Calculated properties

## hydroxylated α-Al2O3(0001), with 15.3 bridging OH per nm², F atom (bonded to Zr) of intact adsorbed ZrF4, coverage 0.73 per nm²
r²SCAN ΔSCF on r²SCAN+rVV10 geometries results
remark: its lab check passed, but had no case like this
F 1s core-electron binding energy (CEBE) from the adsorbate-free substrate's vacuum level on a scale anchored to one measured line: 687.67 eV